Simulation summary

compound  space group  system  method  remark  quadrupole coupling eQVzz/h of ¹¹⁵In [MHz]  net spin on the atom (in its Voronoi cell) [electrons]
bixbyite In2O3  Ia-3  tin replacing indium complexed with a vacant indium site (Sn_In–Va_In), charge -1, spin 1/2, on the In site with 6 O at a mean 2.18 Å and the In site with 6 O at a mean 2.19 Å, about C1 symmetry, nucleus: In with 6 O at 2.16 to 2.20 Å, 2.2 Å from the atom with the most spin  DD-PBE0 on HSE06 geometries  this charge is never the stable one  170  -0.006